Computed values

formula; case; theory; result
gaseous SiBrI3⁺; doublet, rearranged, cation of: bromotriiodosilane; ωB97X-D3(BJ); "distance between the silicon and bromine atoms 2.142 Å; minimum internuclear distance r_min(Si–I) 2.340 Å"
pre-reactive complex for gas-phase ligand exchange between ScBr₃ and SiH₃N(CH₃)₂ to give Sc(N(CH₃)₂)Br₂ and SiH₃Br; singlet; ωB97X-D3(BJ); "Si–Br distance (bond formed in the reaction) 3.59 Å; silicon-bromine bond order from Mayer analysis for the bond that the reaction forms 0.03"